Calculated properties

Sn5S7Se3 (P3m1) (P3m1 order with 10% unlike pairs) was studied in WC (remark: doubtful: it includes the strain energy of another functional's geometry), where its energy relative to the P3m1 order with 30% unlike pairs equals -0.920 meV/atom.